Calculated properties

compound  space group  case  theory  remark  result
PbFAt  P4/nmm  sheet, 1 layer  r2SCAN+rVV10  -  IP 6.17 eV
Ti4NO  I41md  (100) surface, slab thickness = 10.4 Å  DFT-PBEsol  -  D(E) averaged from about 0.2 eV below to about 0.2 eV above E_F 0.799 states/eV per atom
keithconnite (Pd20Te7)  -  I on the Te site (I_Te) (12-fold site), 1 of 14 replaced  PET-OMat-S (machine-learned potential)  -  energy of substitution 1.27 eV
Pd4Cu5  Immm  -  DFT-PBEsol  without LO-TO splitting  highest Γ-point phonon frequency 248 1/cm
dicalcium aluminate  Ima2  Ge on the Al site (Ge_Al) (4-fold site), 1 of 8 replaced  N12  doubtful: it includes the strain energy of another functional's geometry  energy of substitution 4.97 eV
Pd3Ni3Ge2Si  P-62m  (10-10) surface, 5.4 Å film  r2SCAN+rVV10  -  work function φ 4.70 eV
Ca2LiNTe  P4/mmm  neutral Li vacancy (V_Li), periodic cell with 30 atoms  r2SCAN0  -  theoretical max. energy gap near E_F 1.342 eV; theoretical energy gap between occupied and unoccupied states 0.000 eV; cell spin magnetic moment 0.997 Bohr magnetons; maximum spin magnetic moment on a single atom 0.214 Bohr magnetons
Ag-Ga compound Ag3Ga2  R-3  (0001) surface, slab thickness = 10.7 Å  r2SCAN+SOC  -  theoretical energy gap 0.00 eV
Pd5Se4 (palladium selenide)  P21/c  -  PET-OMAD-S (machine-learned potential)  -  V/N 18.2 Å^3/atom
VMo2Se5Te  -  Nb on the Mo site (Nb_Mo) (next to 4 Se and 2 Te) in a sheet, 1 of 6 replaced  HSEsol  -  theoretical max. energy gap near E_F 0.632 eV; theoretical energy gap between occupied and unoccupied states 0.632 eV; cell spin magnetic moment 2 Bohr magnetons; maximum spin magnetic moment on a single atom 1.248 Bohr magnetons
Cd5PbS3Se3  Cm  neutral interstitial Li atom (Li_i), periodic cell with 36 atoms  r2SCAN+rVV10  doubtful: the moment doesn't fit the electron count, so bands are partly filled on this k-mesh  cell spin magnetic moment 0.750 Bohr magnetons; maximum spin magnetic moment on a single atom 0.116 Bohr magnetons
CoPS  P21/c  (010) surface, 13.4 Å film  DFT (LDA)  doubtful: it includes the strain energy of another functional's geometry  γ_surf 1.83 J/m2